First-principles data

HSEsol run on NaAgSnTe2 (P4/nmm) finished: computed E_g = 0.83 eV
PBE run on Cs6CaP2Te (R-3m) finished: ρ = 3.14 g/cc, decomposition energy (negative if stable) = 121 meV/atom, E_coh per atom = 2.06 eV per atom